formula	symmetry	case	method	remark	computed band gap [eV]
BaBiBO4	C2/m	-	HSE06 hybrid DFT	-	4.18
ordered BaSn₀.₅Si₀.₂₅Ge₂.₂₅	Cm, No. 8	-	HSE06 hybrid DFT	-	0.00
ZnNiIrTa(100) surface	I4̄m2, No. 119	3.9 Å film	r2SCAN meta-GGA	-	0.00
UNa₂O₄(100) surface	Pbam, No. 55	11.4 Å film	HISS+SOC	doubtful: the k-points may have missed a band edge, or a crossing of bands	4.26
WTa₃HfC₅(110) surface	I4mm, No. 107	8.9 Å film	r²SCAN+SOC	-	0.00
Al₂GaCa₂(010) surface	C2/m, No. 12	4.5 Å film	DFT-LDA	-	0.00
AlGa₂P₃	Cc, No. 9	-	HSEsol	-	2.20
AuCs₃Ge₄(100) surface	Pmmn, No. 59	10.7 Å film	vdW-DF3-opt1	-	0.15